* F-43m GaSb with [Si_Sb] = 1.1×10²¹ cm⁻³ (6.25% of Sb sites), periodically repeated neutral impurity, at the pure host's r2SCAN+rVV10 lattice constants, SOC not included: DFT (r2SCAN) (remark: the same calculation in HSE06 missed its lab check) theoretical change in Eg on adding as many holes to the undoped host in jellium 0.001 eV, blue shift of the absorption edge of the undoped host at the same hole concentration in jellium 0.710 eV, conductivity effective mass of the undoped host with an equal hole concentration in jellium 0.350 m₀, unscreened plasma energy of the undoped host at the same hole concentration with a jellium background 2.08 eV
* bare monoclinic HfO2(001), C atom (bonded to H, 2 C and Ru, and to Hf of the surface; one of 2 alike) of intact adsorbed Ru(EtCp)2, coverage 0.95 per nm²: PBEsol ΔSCF on r²SCAN+rVV10 geometries (remark: not checked against measurements; the surface is metastable, as it has a lower form; partly dissociated, with a bond stretched by over 18%; a bond of the surface opens) core-level C 1s binding-energy shift (relative to C bonded to H, 2 C and Ru in gaseous Ru(EtCp)2, a mean over 2 such atoms) 0.10 eV
* theta-Al₂O₃ in #12, complex of a magnesium substitutional on aluminum and a fluorine substitutional on oxygen, charge +1, spin 1/2, on the O site with 3 Al at a mean 1.83 Å and the Al site with 6 O at a mean 1.93 Å, about C1 symmetry, nucleus: O with 2 Al at 1.73 Å and 1 Mg at 1.93 Å, 2.82 Å from the atom with the most spin: hybrid DFT (HSE06) (remark: HSE06, which gave the structure, may spread the hole too far) ¹⁷O principal hyperfine coupling constant (smallest in magnitude) 0.60 MHz, intermediate-magnitude principal value of the ¹⁷O hyperfine tensor 0.68 MHz, principal component of A(¹⁷O) with the largest absolute value -15.0 MHz, core spin-polarisation contribution to A_iso(¹⁷O) 4.08 MHz
* one N atom on free-standing graphene with a divacancy whose 4 rim atoms each carry one H: rev-vdW-DF2 on r²SCAN+rVV10 geometries (remark: r2SCAN+rVV10 missed the one such barrier measured; an electronic state is unsure; a trap on the path costs more to leave; assumes that the spin changes freely; partly strain, at r2SCAN+rVV10's lattice constant) activation barrier for migration from the landing site through the 2D layer 1.39 eV